Simulation summary

DFT-r2SCAN run on Na4WSe4S [P212121] finished: mean atomic volume = 27 Å³/atom
r²SCAN+U+rVV10 run on Mn2Sn2O5 [P-1] finished: mean atomic volume = 14 Å³/atom
DFT-r2SCAN run on CeScCdH7 [C2/m] finished: mean atomic volume = 10 Å³/atom
DFT-r2SCAN run on NiAl3Ge3 [P3m1] finished: mean atomic volume = 19 Å³/atom